| formula | space group | case | method | result |
|---|---|---|---|---|
| GaInTe | No. 156 | - | PBEsol | K_0 36 GPa |
| PtGe | P3m1 | on the lattice of SnGe | r2SCAN | lowest ω_opt(Γ) (< 0 if imaginary) 36.05 cm⁻¹ |
| SnGeS4 | No. 82 | under biaxial strain of +4.5% in the (100) plane, other dimensions fixed | mBJ | calculated energy band gap 3.05 eV |
| In2CuAgSe4 | No. 121 | - | TASK | direction-averaged hole mass m_h (harmonic mean) 0.227 mₑ |
| K2Ag2SeTe | P-6m2 | - | PBEsol | arithmetic mean of the Voigt and Reuss shear moduli 15.82 GPa; Young's modulus E in the Hill approximation 40.21 GPa; c11 81.61 GPa; c12 42.57 GPa; c13 12.14 GPa; c33 25.35 GPa |
| TlPSSe2 | No. 71 | - | PBEsol | arithmetic mean of the Voigt and Reuss shear moduli 9.31 GPa; Young's modulus E in the Hill approximation 23.95 GPa; polycrystalline Poisson's ratio ν (Hill average) 0.286; longitudinal wave speed c_L in a polycrystal 2.363 km s⁻¹; aggregate shear-wave velocity V_S 1.294 km s⁻¹ |
| LiBaIrH6 | F-43m | - | PET-MAD-S 1.6 (machine-learned potential) | formation energy from the elements -0.55 eV atom⁻¹ |
| CrTiN2 | No. 12 | - | PBEsol+DMFT | long-time d-shell moment in the paramagnet (maximum over sites) 1.989 μB; max. d-shell μ_inst 2.503 μB |
| ZnLaGe3 | No. 119 | - | BEEF-vdW | atomic volume 22.0 Å³ per atom |
| IrN2 | No. 14 | +1.5% axial strain in the [100] direction | r2SCAN | lowest ω_opt(Γ) (< 0 if imaginary) 173.6 cm⁻¹ |
| RhPd3Zn4 | P4/mmm | - | HSEsol | atomic volume 13.4 Å³ per atom |
| Pb2Sn2SSe3 | No. 160 | - | PBEsol | formation energy from the elements -0.50 eV atom⁻¹ |
| CdMgTe2 | No. 26 | - | LDA | atomic volume 33.4 Å³ per atom |
| W4NbTa3 | No. 123 | - | PBEsol | electronic density of states near the Fermi level (within about 0.2 eV) 0.687 states/eV per atom; arithmetic mean of the Voigt and Reuss shear moduli 80.71 GPa; Young's modulus E in the Hill approximation 219.4 GPa; c11 388.9 GPa; c12 195.8 GPa; c13 194.4 GPa |
| MnSe | No. 36 | - | HSE06 | maximum site-projected spin moment 4.397 μB |
| Rh3Pt3Au2Zn4 | I4/mmm | - | r²SCAN+SOC | atomic volume 14.4 Å³ per atom |